{"compound": "Ag2HfZn3", "space_group": "P4/mmm", "system": "on the lattice of Mg2HfZn3", "method": "r²SCAN", "c-axis resistivity scaling figure of merit (ρ_0λ) [10⁻¹⁶ Ω m²]": 15.09}
{"compound": "Ti3Zn2Si", "space_group": "P4/mmm", "system": "on the lattice of Ti3Zn2Ga", "method": "r²SCAN", "c-axis resistivity scaling figure of merit (ρ_0λ) [10⁻¹⁶ Ω m²]": 28.39}
{"compound": "CuLaGe3", "space_group": "#107", "method": "r²SCAN", "c-axis resistivity scaling figure of merit (ρ_0λ) [10⁻¹⁶ Ω m²]": 44.13}
{"compound": "CuBaSi2", "space_group": "#166", "method": "r²SCAN", "c-axis resistivity scaling figure of merit (ρ_0λ) [10⁻¹⁶ Ω m²]": 29.07}
{"compound": "AlAu3", "space_group": "#166", "method": "PBEsol", "c-axis resistivity scaling figure of merit (ρ_0λ) [10⁻¹⁶ Ω m²]": 18.47}
{"compound": "InSr3O", "space_group": "#221", "system": "+2% biaxial strain in (001), no Poisson relaxation", "method": "PBEsol", "c-axis resistivity scaling figure of merit (ρ_0λ) [10⁻¹⁶ Ω m²]": 19.36, "strain energy [meV atom⁻¹]": 5.469, "average in-plane normal stress (+ tensile, − compressive) [GPa]": 1.573}
{"compound": "Sc2RuIr", "space_group": "P4/mmm", "method": "PBEsol", "c-axis resistivity scaling figure of merit (ρ_0λ) [10⁻¹⁶ Ω m²]": 9.971, "VRH Poisson's ratio": 0.303, "longitudinal wave velocity of the polycrystalline aggregate [km/s]": 5.238, "aggregate shear-wave velocity V_S [km/s]": 2.787, "θ_D from the mean sound velocity [K]": 367.9}
{"compound": "Ru2Si3", "space_group": "P-3m1", "method": "PBEsol", "c-axis resistivity scaling figure of merit (ρ_0λ) [10⁻¹⁶ Ω m²]": 10.73}
{"compound": "Al5Ag", "space_group": "#123", "method": "r²SCAN", "c-axis resistivity scaling figure of merit (ρ_0λ) [10⁻¹⁶ Ω m²]": 11.15}
{"compound": "Ag3Pt2La", "space_group": "#191", "method": "r²SCAN", "c-axis resistivity scaling figure of merit (ρ_0λ) [10⁻¹⁶ Ω m²]": 10.99}
{"compound": "Au2CaGe2", "space_group": "#139", "method": "r²SCAN", "c-axis resistivity scaling figure of merit (ρ_0λ) [10⁻¹⁶ Ω m²]": 10.69}
{"compound": "SnZn2AuCa", "space_group": "#107", "method": "r²SCAN", "c-axis resistivity scaling figure of merit (ρ_0λ) [10⁻¹⁶ Ω m²]": 11.21}
{"compound": "PdZrMg2", "space_group": "#123", "method": "PBEsol", "c-axis resistivity scaling figure of merit (ρ_0λ) [10⁻¹⁶ Ω m²]": 12.41}
{"compound": "PdHf2", "space_group": "#140", "method": "PBEsol", "c-axis resistivity scaling figure of merit (ρ_0λ) [10⁻¹⁶ Ω m²]": 18.70}
{"compound": "InTa3", "space_group": "#123", "method": "r²SCAN", "c-axis resistivity scaling figure of merit (ρ_0λ) [10⁻¹⁶ Ω m²]": 25.39}
{"compound": "ZnPd2Hf3", "space_group": "#99", "method": "r²SCAN", "c-axis resistivity scaling figure of merit (ρ_0λ) [10⁻¹⁶ Ω m²]": 25.97}
{"compound": "TaNbW2C2", "space_group": "P3m1", "method": "r²SCAN", "c-axis resistivity scaling figure of merit (ρ_0λ) [10⁻¹⁶ Ω m²]": 9.955}
{"compound": "TiRu2Hf", "space_group": "#123", "method": "PBEsol", "c-axis resistivity scaling figure of merit (ρ_0λ) [10⁻¹⁶ Ω m²]": 16.28}
{"compound": "Zn2Cu3Ge", "space_group": "R-3m", "system": "on the lattice of Mg2Cu3Ge", "method": "PBEsol", "c-axis resistivity scaling figure of merit (ρ_0λ) [10⁻¹⁶ Ω m²]": 10.84}
{"compound": "Ag3CaSi", "space_group": "#107", "method": "PBEsol", "c-axis resistivity scaling figure of merit (ρ_0λ) [10⁻¹⁶ Ω m²]": 11.46}
{"compound": "GaCu2LaGe", "space_group": "#107", "method": "r²SCAN", "c-axis resistivity scaling figure of merit (ρ_0λ) [10⁻¹⁶ Ω m²]": 11.28}
{"compound": "ZrTiC", "space_group": "#166", "method": "r²SCAN", "c-axis resistivity scaling figure of merit (ρ_0λ) [10⁻¹⁶ Ω m²]": 25.42}
{"compound": "Al3CuNiPt", "space_group": "#99", "method": "PBEsol", "c-axis resistivity scaling figure of merit (ρ_0λ) [10⁻¹⁶ Ω m²]": 14.50, "VRH Poisson's ratio": 0.350}
{"compound": "AlGa2As3", "space_group": "#164", "system": "keeping the In2AlAs3 lattice", "method": "r²SCAN", "c-axis resistivity scaling figure of merit (ρ_0λ) [10⁻¹⁶ Ω m²]": 10.33}